First-principles data

We ran PBEsol on Ge$_2$SnSiO$_8$ (space group Pmmm, no. 47) (uniaxially strained by +2% along [001]) and found that its calculated smallest direct gap is 1.363 eV.
We ran rev-vdW-DF2 on P$_4$Se$_2$S$_3$ (space group C2/c, no. 15) and found that its onset of strong absorption (10 per μm) is 1.434 eV, its reflectance at 589 nm is 36.90 %, its refractive index at 589 nm is 3.559, its refractive index at 193 nm is 1.996 and its extinction coefficient at 193 nm is 1.735.
When WNi$_5$Al$_4$ (space group P4/mmm, no. 123) (at the lattice parameters of WIr$_5$Al$_4$) is calculated with r2SCAN, the density of states within about 0.2 eV of the Fermi level is 0.659 states/eV per atom.
When AgPtCu$_2$ (space group P2/c, no. 13) is calculated with HLE17, the density of states within about 0.2 eV of the Fermi level is 0.270 states/eV per atom.
When Ba2VO3 (space group C2/m) is calculated with LDA, the largest spin moment on one atom is 2.091 μB.
We ran PET-OMat-S (machine-learned potential) on TiMnPdCd (space group Pmmm) (+1.5% biaxial strain in the (010) plane, other dimensions held) (remark: doubtful: it relaxed to a cell whose proportions differ from the given one's by over 8%) and found that its energy relative to the unstrained cell is 4.909 meV/atom and its mean in-plane stress, positive in tension is 3.245 GPa.
When CrMn$_2$Ni (space group Fm$\bar{3}$m, no. 225) is calculated with PBEsol (remark: doubtful), the density of states within about 0.2 eV of the Fermi level is 1.120 states/eV per atom, the mean Fermi velocity is 1.981 10⁵ m/s, the spin polarisation near the Fermi level is -55.52 % and the largest spin moment on one atom is 2.417 μB.
When Y2Pt3PdZn2 (space group P3m1) is calculated with PBEsol, the energy of formation is -0.91 eV per atom.
When CdZr$_2$Mo (space group P4/mmm, no. 123) is calculated with MS-B86bl, the energy of formation is -0.14 eV per atom.
When KNbN$_2$ (space group Fd$\bar{3}$m, no. 227) is calculated with DD-r2SCANH, the calculated band gap is 2.77 eV.
When VSn4Te10 (space group P-3m1) (-3% uniaxial strain along [11-20], other dimensions held) is calculated with HSE06+D3(BJ), the density of states within about 0.4 eV of the Fermi level is 0.369 states/eV per atom, the spin polarisation near the Fermi level is 3.26 %, the largest spin moment on one atom is 2.088 μB, the energy relative to the unstrained cell is 4.420 meV/atom and the uniaxial stress, positive in tension is -2.094 GPa.
We ran SevenNet-0+D3(BJ) (machine-learned potential) on BeCdGeO$_4$ (space group I$\bar{4}$, no. 82) and found that its energy of formation is -1.91 eV per atom.
When Ca$_2$HgSn (space group Fm$\bar{3}$m, no. 225) is calculated with AM05 (remark: doubtful: the gap is so narrow that the bands may be crossed or inverted), the calculated smallest direct gap is 0.051 eV.
When Fr$_3$CuAg$_2$P$_2$ (space group C2/m, no. 12) is calculated with PBEsol, the hole mass (harmonic mean over directions) is 0.832 m_e, the shear modulus (Hill average) is 7.91 GPa, the Young's modulus (Hill average) is 21.33 GPa, the Poisson's ratio (Hill average) is 0.349 and the longitudinal speed of sound in a polycrystal is 2.230 km/s.
When Ga$_3$Se$_2$S (space group P3m1, no. 156) (-0.75% (0001) biaxial strain) is calculated with TASK, the hole mass (harmonic mean over directions) is 0.571 m_e.
When BaScAuSe$_3$ (space group P2$_1$/m, no. 11) is calculated with r2SCAN, the volume is 25.9 Å³ per atom.
When CoMo2Ru3 (space group P-6m2) is calculated with TASK, the density of states within about 0.2 eV of the Fermi level is 0.854 states/eV per atom, the spin polarisation near the Fermi level is -20.33 % and the largest spin moment on one atom is 2.036 μB.
We ran HSE06 on rhombohedral BiFeO$_3$ ([0001]–[11$\bar{2}$0] shear strain: +3.6%) and found that its mean electron mass is 2.05 electron masses.
When Hf$_2$CuCo$_3$ (space group P6$_3$/mmc, no. 194) is calculated with PBEsol, the net moment is 0.10 μB per atom.
When Ga$_5$P$_2$AsSb$_2$ (space group I$\bar{4}$m2, no. 119) (at the lattice parameters of In$_5$P$_2$AsSb$_2$) is calculated with PET-OMAD-S+D3(BJ) (machine-learned potential), the shear modulus (Hill average) is 27.12 GPa, the Young's modulus (Hill average) is 57.34 GPa, the elastic constant C11 is 58.51 GPa, the elastic constant C12 is -2.66 GPa, the elastic constant C13 is 8.07 GPa and the elastic constant C33 is 50.33 GPa.
We ran r2SCAN on VSn$_2$ (space group Fddd, no. 70) and found that its bulk modulus is 103 GPa.
When Pd3PtCu4 (space group P4/mmm) (P4/mmm order with 33% unlike pairs) is calculated with MACE-MPA-0 (machine-learned potential), the energy relative to the Im-3m order is 4.505 meV/atom.
We ran PBEsol on Co4Pt3Ni (space group Immm) and found that its net moment is 1.11 μB per atom.
When ZrWCoSi$_2$ (space group I$\bar{4}$m2, no. 119) (-1.5% (001) biaxial strain) is calculated with PBEsol+DMFT, the calculated band gap is 0.00 eV.
We ran GW (G0W0@PBE) on HfSn$_4$S$_4$Se$_6$ (space group P3m1, no. 156) (+2% (0001) biaxial strain) and found that its calculated band gap is 1.29 eV.
We ran PBEsol on La$_2$Co$_2$Pb (space group R$\bar{3}$m, no. 166) and found that its volume is 28.6 Å³ per atom.
Experiment gives Kr (solid, Fm-3m) a band gap of 11.7 eV. When Kr (space group P6$_3$/mmc, no. 194) is calculated with LDA, the calculated smallest direct gap is 6.836 eV.
When C$_{22}$H$_{12}$N$_2$O$_2$S (space group P$\bar{1}$, no. 2) (2 GPa) is calculated with rVV10 (remark: doubtful), the mean electron mass is 4.14 electron masses.
We ran PBEsol on Y$_2$FeO$_4$ (space group I4/mmm, no. 139) (4 GPa) and found that its net moment is 0.36 μB per atom.
We ran MACE-MPA-0 (machine-learned potential) on In$_5$N$_4$Sb (space group R3m, no. 160) and found that its lowest optical phonon at the zone centre (negative if imaginary) is 25.22 cm⁻¹.
When SrPt$_2$P$_2$ (space group I4/mmm, no. 139) is calculated with r2SCAN, the density is 10.03 g/cm³, the mean distance to the nearest neighbour is 2.572 Å, the lattice constant a is 4.305 Å, the lattice constant c is 9.648 Å and the mean distance from the Pt site to its 4 nearest neighbours is 2.489 Å.
When SeO2 (space group Pmc21) (-2% biaxial strain in the (010) plane) is calculated with rev-vdW-DF2 (remark: doubtful: it relaxed to a cell whose proportions differ from the given one's by over 8%), the hole mass (harmonic mean over directions) is 2.880 m_e, the median energy of the optical transitions is 6.272 eV, the energy relative to the unstrained cell is 2.952 meV/atom and the mean in-plane stress, positive in tension is -1.476 GPa.